According to r²SCAN, Cu1 O24 P6 Sb3 (R3) has a rms displacement at 298 K (Cu, c) of 0.070 Å, a rms displacement at 298 K (Cu, perpendicular to c) of 0.067 Å, a rms displacement at 298 K (Sb, c) of 0.061 Å, a rms displacement at 298 K (Sb, perpendicular to c) of 0.061 Å, a rms displacement at 298 K (P, c) of 0.071 Å and a rms displacement at 298 K (P, perpendicular to c) of 0.065 Å.

At the r²SCAN level, Ba1 La2 O8 Te1 (P-1) (remark: without LO-TO splitting) shows a highest zone-center phonon frequency of 912 cm⁻¹.

According to r²SCAN, Eu1 K1 O3 Pd1 (C2/m) has a rms displacement along one axis at 0 K (K) of 0.058 Å, a rms displacement along one axis at 0 K (Eu) of 0.033 Å, a rms displacement along one axis at 0 K (Pd) of 0.033 Å and a rms displacement along one axis at 0 K (O) of 0.061 Å.

According to r²SCAN, Sr4OF6 (P42/nmc) has a rms displacement at 298 K (Sr, c) of 0.087 Å, a rms displacement at 298 K (Sr, perpendicular to c) of 0.087 Å, a rms displacement at 298 K (O, c) of 0.103 Å, a rms displacement at 298 K (O, perpendicular to c) of 0.089 Å, a rms displacement at 298 K (F, c) of 0.104 Å and a rms displacement at 298 K (F, perpendicular to c) of 0.108 Å.

According to r²SCAN, YScO2(O2) (Cm) (at 600 K) has a cubic forces at classical thermal displacements percent of harmonic of 24, a four phonon percent of heat carrying phonons scattering of 7 and a tunnelling percent of conductivity of 8.

At the r2SCAN+rVV10 level, Cu2 Ge1 Hg1 Se2 Te2 (C2) (T/K = 300) shows a lattice thermal conductivity (a) of 1.7 W/(m K), a lattice thermal conductivity (b) of 1.9 W/(m K) and a lattice thermal conductivity (c) of 1.9 W/(m K).

According to r2SCAN+U, Cd1 O3 V1 (Pnma) (T/K = 300) has a lattice thermal conductivity within one 100 nm grain (a) of 1.7 W/(m K), a lattice thermal conductivity within one 100 nm grain (b) of 4.0 W/(m K) and a lattice thermal conductivity within one 100 nm grain (c) of 1.9 W/(m K).

According to r²SCAN, Ba3 Mg2 O12 Sr1 Te2 (R3m) (remark: signs depend on the cell's orientation) has a piezoelectric stress coefficient (e15) of 0.08 C/m², a piezoelectric stress coefficient (e22) of 0.14 C/m², a piezoelectric stress coefficient (e31) of 0.09 C/m² and a piezoelectric stress coefficient (e33) of -0.12 C/m².

According to r²SCAN, Au1 Na1 O2 (Cmcm) has a highest phonon frequency of 690 cm-1, a highest longitudinal phonon frequency at gamma of 690 cm-1, a mean phonon frequency of 298 cm-1, a Debye temperature of the mean phonon frequency of 571 K, a widest phonon gap of 179 cm-1 and a zero point energy of 55.4 meV/atom.

At the r²SCAN level, Ca5 Ir3 O12 (P-62m) (T/K = 600) (remark: metallic, and in good metals electrons carry most of the heat; the lattice part leaves out scattering by electrons, so may be too high) shows a lattice thermal conductivity (a) of 2.5 W/(m K), a lattice thermal conductivity (b) of 2.5 W/(m K) and a lattice thermal conductivity (c) of 11 W/(m K).

According to r²SCAN, LiNbWO6 (P-421m) has a highest polar longitudinal frequency of 980 cm-1.

At the r²SCAN level, tetragonal zircon BiVO4 (I4_1/amd) shows a rms displacement along one axis (O, 0 K) of 6.6 pm, a rms displacement along one axis (O, 300 K) of 11.3 pm, a rms displacement along one axis (V, 0 K) of 3.8 pm, a rms displacement along one axis (V, 300 K) of 7.4 pm, a rms displacement along one axis (Bi, 0 K) of 3.4 pm and a rms displacement along one axis (Bi, 300 K) of 9.0 pm.